Compound	Space group	System	Functional	Remark	Electron affinity [eV]
InGaTe2	P63mc	freestanding sheet, number of layers: 3	optB86b-vdW	doubtful	4.26